Calculated properties

- Ge3N8Sn3 (space group P-6, No. 174): HSE06@PBE theoretical direct gap E_g,dir 1.982 eV
- Ga2NiSe4 (space group I-42m, No. 121), +1% biaxial strain in the (001) plane: SevenNet-0 (machine-learned potential) E_strain 0.778 meV per atom, mean in-plane stress σ_∥ (positive = tensile) 0.520 GPa